substrate-free HfO2 film 5 cation layers thick, cut parallel to the (111) plane of the non-polar Pbcn crystal, hkl in the 4.9 × 5.7 × 5.2 Å cell setting, NH-for-O substitution at 2 per 48 Å² on each face by r2SCAN+rVV10 (remark: not checked against measurements; it may have no barrier to the lower form; sensitive to the arrangement of H; only metastable) => average bond length in cation layer 1 from the surface with the higher vacuum level 2.065 Å, average bond length in cation layer 2 from the surface with the higher vacuum level 2.082 Å, average bond length in cation layer 3 from the surface with the higher vacuum level 2.078 Å, average bond length in cation layer 4 from the surface with the higher vacuum level 2.095 Å, average bond length in cation layer 5 from the surface with the higher vacuum level 2.099 Å
a free-standing (111) film of 5 cation layers cut from non-polar orthorhombic (Pbcn) ZrO2, indexed on a 5.0 × 5.6 × 5.2 Å cell, bare by r2SCAN+rVV10 (remark: not checked against measurements; the Pbcn crystal isn't quite a minimum; it may have no barrier to the lower form; only metastable) => mean metal–ligand bond distance ⟨d⟩ in metal layer 1 numbered from the surface and averaged over the two faces 2.066 Å, mean metal–ligand bond distance ⟨d⟩ in metal layer 2 numbered from the surface and averaged over the two faces 2.096 Å, mean metal–ligand bond distance ⟨d⟩ in metal layer 3 numbered from the surface and averaged over the two faces 2.095 Å